First-principles data

Formula	Space group	System	Theory	Remark	E_f [eV per atom]
Mg2Ag3In	Cmmm, no. 65	-	PET-OMat-S (machine-learned potential)	-	-0.19
Au4C6Se5S	P1, no. 1	-	PBEsol+D3(BJ)	doubtful: it includes the strain energy of another functional's geometry	0.42
SrCaCo4Ga4	F222, no. 22	-	HSE06	doubtful: it includes the strain energy of another functional's geometry	0.02
In4Ga4N7As	Pm, no. 6	-	LDA	doubtful: it includes the strain energy of another functional's geometry	-0.27
CaS2C2O6F6	R-3	-	r2SCAN+D4	doubtful: it includes the strain energy of another functional's geometry	-1.88
Sc2InSe	R-3m, no. 166	-	HSE06	doubtful: it includes the strain energy of another functional's geometry	-1.11
Ca3InN3	Cmcm, no. 63	-	r²SCAN	-	-0.76
Zr4CoRu3Si4	P-1, no. 2	-	HSE06	doubtful: it includes the strain energy of another functional's geometry	-0.93
Ca5AuZn4	P4/mmm, no. 123	-	vdW-DF-C09	-	-0.32
Sr8SiGe3O16	P1	-	GGA-PBEsol	-	-2.72
CoNiSi2	Pmc21	-	r2SCAN+rVV10	doubtful: it includes the strain energy of another functional's geometry	-0.48
TaSn3SSe7	Pm, no. 6	two-dimensional structure, 1 layer	r²SCAN	doubtful: it includes the strain energy of another functional's geometry	-0.53
Pt9Li2Ag	P-3m1, no. 164	-	MACE-MPA-0 (machine-learned potential)	-	-0.24
BaSrSi	F-43m, no. 216	-	GGA-PBEsol	-	-0.32
Li3PTe4	Pmn2_1, no. 31	-	PET-OMat-S (machine-learned potential)	-	-0.49
Ge2SnClF7	Cm, no. 8	-	r2SCAN+rVV10	-	-2.24